First-principles data

Formula  Symmetry  System  Functional  Remark  Result
(2×1) Si(100) with F on every dimer atom, one each  -  etch step (*Si)2(*SiF)SiF + HF(g) → (*Si)2SiF2 + *SiHF (HF breaking the Si-Si dimer bond), 1.18 nm² surface cell  transition-state theory on RPBE//r2SCAN+rVV10  r2SCAN+rVV10 missed its lab check on barriers  log10 of the reaction rate per free site (s⁻¹) from the gas at 1 Torr and 25 °C -21.7; log10 of the reaction rate per free site (s⁻¹) from the gas at 1 Torr and 250 °C -11.0; log10 of the reaction rate per free site (s⁻¹) from the gas at 1 Torr and 600 °C -5.2
W(NtBu)2(NMe2)2 adsorbed on bare Cu(111)  -  coverage 0.67 per nm², intact  r2SCAN+rVV10  -  adsorbate net charge from Bader analysis -0.07 e; adsorption-induced work function change -1.63 eV
4-atom Pt nucleus on a substrate-free MoS₂ monolayer with one S vacancy for every 16 top S sites  -  most favorable adsorption geometry found, cluster unreacted with the surface  rev-vdW-DF2  the same calculation in r2SCAN+rVV10 missed its lab check; each separated part has a vacancy of its own  cluster binding energy per atom vs. separated adatoms on the surface (positive = bound) -1.13 eV; energy required to detach a single atom from the cluster onto the bare surface as an isolated adatom -0.99 eV; dissociation energy into adsorbed 2-atom and 2-atom clusters 0.05 eV
Ag  -  -  GGA-PBEsol  not checked against measurements  specific Sharvin conductance, (001) plane 0.868 ×10¹⁵ S/m²; specific Sharvin conductance, (110) plane 0.923 ×10¹⁵ S/m²; specific Sharvin conductance, (111) plane 0.879 ×10¹⁵ S/m²; mean ballistic G/A, averaged over all planes 0.897 ×10¹⁵ S/m²
Ga dangling bond (backed by three N) with added F near the interface of Al2SiO5 on GaN(0001)  -  0.8 Å deep in GaN, interface 1, Ga-face (0001) GaN/Al₂SiO₅  HISS  one site in one model; the site was built around H, so may be tight; a lower structure may be missing; the passivant also bonds to other atoms; not checked against measurements  passivation energy referenced to molecular F₂ (negative = exothermic, EF at mid-gap of GaN) -3.50 eV; passivation reaction energy (negative if exothermic) from HF, releasing 1/2 H2 (Fermi level at mid-gap of GaN) -0.46 eV
Ti–Ga pair (neutral atoms, isolated)  -  lowest-energy electronic state found  scalar-relativistic r2SCAN  -  highest occupied orbital eigenvalue εH at 0.6 Å -2.60 eV; highest occupied orbital eigenvalue εH at 0.7 Å -3.08 eV; highest occupied orbital eigenvalue εH at 0.8 Å -3.02 eV; highest occupied orbital eigenvalue εH at 0.9 Å -3.24 eV; highest occupied orbital eigenvalue εH at 1 Å -3.25 eV; highest occupied orbital eigenvalue εH at 1.1 Å -3.78 eV
a free-standing (001) film of 12 cation layers cut from polar orthorhombic (Pca21) HfO2  -  polar axis c, bare, faces named by its polarization as cut  r2SCAN on r2SCAN+rVV10 geometries  not checked against measurements  parent-crystal ΔE vs. bulk monoclinic (P21/c) 61.7 meV per cation
SiHBr3 adsorbed on Si-terminated TaSi2(10-12)  -  -  detailed balance with unit sticking on r2SCAN+rVV10//rev-vdW-DF2  the same calculation in rev-vdW-DF2 missed its lab check on binding energies  log10 of the rate constant for desorption in s⁻¹ at 200 °C 12.0; log10 of the rate constant for desorption in s⁻¹ at 300 °C 12.8; log10 of the rate constant for desorption in s⁻¹ at 400 °C 13.3
the gas-phase dissociative ionization e⁻ + Fe(PF3) → Fe + PF3⁺ + 2 e⁻  -  -  CCSD(T)//ωB97X-D3(BJ)  not checked against measurements; a ground state's spin is unsure  Eth (thermochemical, 0 K) 11.18 eV
11-atomic-layer N-terminated rock-salt TiN(111) interlayer between two C11b-type MoSi₂(110) slabs  -  layers named in order from the bottom, domain matching 3:7:3 in surface cells, strain within 0.8%, close-packed rows offset in azimuth by 19° then 19° relative to the preceding layer  r²SCAN  an idealized interface  net Bader charge per unit area of the lower MoSi₂ 10.7 e/nm²; electrons lost per unit area by the TiN (Bader analysis, negative if gained) -21.4 e/nm²; Q_Bader/A of the upper MoSi₂ 10.7 e/nm²
adsorbate-free Mo (110) facet  -  F atom (bonded to 3 Mo of the surface) of reacted HF (split into F (on Mo) and H (on Mo)), surface coverage 0.89 nm⁻²  RPBE ΔSCF on r2SCAN+rVV10 geometries  not checked against measurements; other products may be lower  F 1s BE shift (after adding the work function of the surface without adsorbates, reference: F attached to H in HF vapor) -5.28 eV
MgO  Fm-3m  recoiling O atom, bonded to 6 Mg, 184-atom cell at 0 K, kicked along [-0.73 -0.14 -1], 37° from pointing at a bonded neighbour, on a line that passes 0.6 Å from the O atom 2.9 Å ahead  r2SCAN molecular dynamics  -  maximum displacement of the primary knock-on atom after a recoil of 11.9 eV 1.31 Å; maximum displacement of the primary knock-on atom after a recoil of 17.2 eV 1.78 Å; maximum displacement of the primary knock-on atom after a recoil of 20.6 eV 2.34 Å; maximum displacement of the primary knock-on atom after a recoil of 24.8 eV 3.23 Å; maximum displacement of the primary knock-on atom after a recoil of 27.1 eV 3.41 Å; maximum displacement of the primary knock-on atom after a recoil of 29.7 eV 3.39 Å
a shorted capacitor of polar (Pca21) Hf0.5Zr0.5O2 (001) between W(110) electrodes  -  8 cation planes thick, ordered alloy, bcc W strained to fit the film, abrupt single-domain model, polarization counted from cubic fluorite, with 1/6 O added for each outermost cation at its top interface, polarized toward the top interface, planes counted from the interface that the polarization points away from  r2SCAN+rVV10  not checked against measurements  N(EF) in cation plane 1 0.099 per eV per cation; N(EF) in cation plane 2 0.0056 per eV per cation; N(EF) in cation plane 3 0.00028 per eV per cation; N(EF) in cation plane 4 2.3e-05 per eV per cation; N(EF) in cation plane 5 4.3e-05 per eV per cation; N(EF) in cation plane 6 0.00047 per eV per cation
a-In–Ga–Zn–O with cation ratio In:Ga:Zn = 5:1:6  -  In atom (neighbours O at 2.03, 2.04, 2.14, 2.26 and 2.33 Å; nearest metal Zn at 2.93 Å; 2.46 Å from the defect) at an O vacancy holding one H (charge 0; as H on metal; the missing O was bonded to 3 In and 1 Zn; nearest metals Zn at 1.9 Å, In at 2.5 Å, Zn at 2.6 Å, In at 2.6 Å and In at 2.8 Å)  LAK on r2SCAN geometries  a learned potential made the glass; the structure isn't a minimum in HSE06; it may ionize in a larger cell; this form is never the stable one in HSE06  s-projected atomic spin population (PAW sphere) 0.007 electrons; spin-up minus spin-down p occupancy of the atom's PAW sphere 0.003 electrons; on-site d spin population (PAW sphere) 0.000 electrons
a-SiO₂ with an OH site density of 4.1 sites/nm²  -  reaction [C2H3O2]* + Ru(acac)2(CO)2 → [C2H3O2]Ru(acac)2(CO)* + CO (Ru(acac)2(CO)2 = bis(acetylacetonato)dicarbonylruthenium) at a full inhibitor layer of acetic acid (bound by AcOH + OH* → C2H3O2* + H2O; 3.4 per nm²), 1.45 nm² supercell  ωB97M-V//r2SCAN+rVV10  not checked against measurements; one patch of a glass that a learned potential made; the separated products may be too high; the slab has a lower form  energy of the separated products relative to the separated reactants 0.17 eV
Mg and Si co-doped wurtzite AlN (12.5% and 12.5% of cation sites, respectively)  -  zero stress, one Al₃₆Mg₆Si₆N₄₈ SQS supercell, best unconstrained minimum-energy path found for switching 48 f.u.  r2SCAN+rVV10  not checked against measurements  polarization reversal barrier 78.2 meV per formula unit